Calculated properties

Compound & Space group & System & Theory & Remark & Electron affinity [eV] & measured \\
\hline
(010) AgCuO$_{2}$ surface & P2$_{1}$/c & 6.5 Å thick layer & DFT (PBEsol) & - & 5.24 & - \\
(11-20) FrZnAs surface & P-6m2 & 4.2 Å thick layer & r2SCAN+SOC & - & 1.41 & - \\
Cs6AlSb3 & P21/m & (010) surface, 6.4 Å film & r2SCAN+rVV10 & - & 1.39 & - \\
ZrS2I2 & P-1 & sheet, 3 layers & HSE06+D3 & - & 4.36 & - \\
ZrPbO4 & I41md & (110) surface, 7.4 Å film & TASK & - & 5.60 & - \\
(101) cadmium(II) selenide surface & P4$_{2}$/mnm & 11.2 Å thick layer & DFT (PBEsol) & - & 4.38 & CdSe (hexagonal, P63mc): electron affinity = 4.95 eV \\
(100) Cs$_{2}$CaI$_{4}$ surface & I4/mmm & 15.1 Å thick layer & DFT (PBEsol) & - & 1.83 & - \\
(010) MnSbS$_{2}$Cl surface & Pnma & 3.8 Å thick layer & HSE06 hybrid DFT & not the ground state & 3.65 & - \\
(001) gallium(III) antimonide surface & P4$_{2}$/mnm & 8.7 Å thick layer & vdW-DF2 & - & 4.59 & GaSb (zinc blende, F-43m): electron affinity = 4.06 eV \\
(010) BeZn$_{3}$SeTe$_{3}$ surface & Cm & 4.1 Å thick layer & HISS & - & 2.46 & - \\
(001) Na$_{4}$InBr$_{5}$ surface & I4/m & 12.2 Å thick layer & DFT (PBEsol) & - & 1.79 & - \\
(110) B$_{2}$CS surface & I-42d & 7.3 Å thick layer & r2SCAN meta-GGA & - & 4.24 & - \\
(010) Mg$_{3}$SeTe$_{2}$ surface & Cc & 6.7 Å thick layer & mTASK & - & 1.83 & - \\
AgInP$_{2}$Se$_{6}$ & P-31c & 2D slab, 4 monolayers & HISS & - & 4.40 & - \\
(100) Zn$_{2}$SnGeAs$_{4}$ surface & I-4 & 5.7 Å thick layer & r2SCAN meta-GGA & - & 4.87 & - \\
(010) SnGeSeTe surface & Cc & 4.2 Å thick layer & r2SCAN meta-GGA & - & 3.91 & - \\